Computed values

Task: estimate the TM result for a (110) film of MgPtIn (about 11 Å thick, with Pb for the outermost In).
Answer: theoretical bandgap 0.00 eV